According to HSE06 ΔSCF on r2SCAN+rVV10 geometries, a surface Hf atom (bonded to 3 O and 3 F, and to O of the adsorbate; 2.7 Å below the adsorbate-free surface's top heavy atom) beside intact adsorbed Mo(CO)6 on amorphous HfO2 with a surface fluorine density of 6.7 nm⁻² (coverage 0.84 per nm²) (remark: its lab check passed, but had no case like this; one small patch, and a learned potential made the glass; the surface is metastable, as it has a lower form; less sure for a transition metal in a compound) has a binding energy offset of the hafnium 4f7/2 photoemission peak from the substrate's own peak of 0.86 eV.